| formula | space group | case | method | remark | net magnetization [Bohr magnetons per atom] | measured |
|---|---|---|---|---|---|---|
| Gd2S2Te | P-3m1 | - | CAM-B3LYP | - | 2.80 | - |
| intermetallic Ni2AgCu5 | C2/m | ε_[001] = +3%, uniaxial | r²SCAN | - | 0.09 | - |
| LiOsF6 (lithium osmium fluoride) | R-3 | - | r²SCAN | - | 0.38 | - |
| Fe2CoNiB4 | Amm2 | +0.5% biaxial strain in the (010) plane | r²SCAN | - | 0.23 | - |
| MnHg3Se4 (manganese mercury selenide) | P-43m | ↑↓↑↓ spin stacking of (111) planes | WC | - | 0.00 | - |
| intermetallic UPtSn | P-62m | - | LDA | - | 0.85 | - |
| rhombohedral double perovskite La2MnNiO6 | - | - | PBEsol | - | 0.50 | La2MnNiO6 (double perovskite, P21/c): saturation moment per atom 0.496 μB (ceramic, low temperature) |
| intermetallic Mn6Zn7 | R-3m | - | LDA | not the ground state | 1.47 | - |
| L12 Fe3Pt | Pm-3m | +1% biaxial strain in the (111) plane | LAK | - | 2.35 | unstrained Fe3Pt (Cu3Au type, Pm-3m): saturation moment per atom 2.24 μB (0 K, ordered state) |
| intermetallic Ni2PdAl | P4/mmm | using the PdPt2Al cell parameters | PBEsol | - | 0.17 | - |
| CrMnPt6 | P4/mmm | +2% biaxial strain in the (110) plane, other dimensions held | r2SCAN-L | - | 0.93 | - |
| intermetallic PuIn3 | P4/mmm | +0.8% isotropic strain within the (001) plane | HSE06 | not the ground state | 0.00 | - |
| VGaF3 (vanadium gallium fluoride) | Pm-3m | - | LDA | - | 0.00 | - |
| Y2MnNi4Sb3 (yttrium manganese nickel antimonide) | P-4m2 | - | HSE06 | - | 0.45 | - |
| intermetallic RuPtCuAl | F-43m | - | rVV10 | doubtful | 0.19 | - |
| Ni3Pt4Cu | P4/mmm | +1% uniaxial strain along [001] | PBEsol | - | 0.40 | - |
| VS (vanadium sulfide) | P63mc | spin spiral with a rotation angle of 90° | WC | - | 0.00 | - |
| intermetallic Ta2Mn3Al | P4/mmm | - | HSE06 | - | 0.33 | - |
| PtNi4In | P-6m2 | - | r²SCAN | - | 0.21 | - |
| intermetallic U2Ni2In | P4/mbm | +1.6% isotropic strain within the (001) plane | r²SCAN | - | 0.69 | - |
| Cs2NaFeF6 | Fm-3m | - | HSE06 | - | 0.50 | - |
| Cs2ReF6 (cesium rhenium fluoride) | P-3m1 | -0.75% isotropic strain within the (0001) plane | PBEsol | - | 0.33 | - |
| intermetallic CrCoPt2 | P4/mmm | +1.5% isotropic strain within the (001) plane | MGGAC | - | 1.32 | - |
| ZrOsCoGa | F-43m | on the lattice of ZrFeCoGa | HSE06 | - | 0.00 | - |